First-principles data

Q: What does mTASK give for a two-dimensional crystal of PdMnO4 (C2/m, #12) (2 layers) (remark: not the ground state)?
A: The electron affinity is 5.96 eV.

Task: estimate the r2SCAN+SOC result for CrSeI (P21/m).
Answer: maximum local spin moment 3.224 μ_B and largest magnitude of the atomic orbital moment μ_L 0.015 μ_B

Task: estimate the hybrid DFT (HSE06) result for the Co2RhIr (100) surface (I-4m2, #119) (3.6 Å film).
Answer: near-Fermi-level density of states (DOS, window half-width ≈ 0.2 eV) 0.440 states/eV per atom, spin polarization near the Fermi level -50.28 % and maximum local spin moment 2.314 μ_B

Task: estimate the MACE-MPA-0 (machine-learned potential) result for a substitutional Sn impurity at the Al site in Al2BeSiN4 (I-42m, #121) (1 in 16).
Answer: substitutional energy 4.95 eV

Q: What does PET-OMat-S (machine-learned potential) give for InAu4Sc5 (P4/mmm, #123)?
A: The mean atomic volume is 20.3 Å³ per atom.

Task: estimate the hybrid DFT (HSE06) result for the Al2CuNi (110) surface (Fm-3m, #225) (8.2 Å film) (remark: doubtful).
Answer: near-Fermi-level density of states (DOS, window half-width ≈ 0.2 eV) 0.275 states/eV per atom

Q: What does r2SCAN+D3(BJ) give for Mg4SiGeO8 (P3m1)?
A: The mean atomic volume is 10.5 Å³ per atom.

Task: estimate the DFT (LDA) result for a neutral Sc vacancy (6-fold site) in Sc5CuS8 (F-43m) (28-atom cell) (remark: doubtful).
Answer: total magnetization of the cell 0.003 μ_B and maximum local spin moment 0.001 μ_B